First-principles data

1. beta-ZrF4 (100), ligand transfer F* + Al(CH3)3 → CH3* + AlF(CH3)2, which hands CH3 to a top Zr atom (originally bonded to 6 F; already with 2 CH3 in place of as many F), 1.54 nm² cell: r2SCAN+rVV10 (remark: the saddle covers only part of the step; the saddle may be that of another motion) Bader atomic charge of the reacting fluorine atom in the transition-state structure -0.75 e, Bader atomic charge of the reacting aluminum atom in the transition-state structure 2.40 e, Bader atomic charge of the reacting carbon atom in the transition-state structure -0.37 e
2. Ru(10-10) bearing 1.1 terrace F per nm², etch step *RuF3 + *F → RuF4(g) (the Ru is an adatom, and takes F from the terrace), 0.92 nm² cell: r2SCAN+rVV10 (remark: r2SCAN+rVV10's magnetism here may be an artefact) Bader atomic charge of the reacting fluorine atom in the transition-state structure -0.68 e
3. amorphous HfF4, ligand transfer F* + Si(CH3)3(NMe2) → NMe2* + SiF(CH3)3, which hands NMe2 to a top Hf atom (originally bonded to 6 F), 1.39 nm² cell: r2SCAN+rVV10 (remark: one site of one small amorphous model) Bader atomic charge of the reacting fluorine atom in the transition-state structure -0.83 e, Bader atomic charge of the reacting hafnium atom in the transition-state structure 2.83 e, Bader atomic charge of the reacting silicon atom in the transition-state structure 2.94 e, Bader atomic charge of the reacting nitrogen atom in the transition-state structure -1.29 e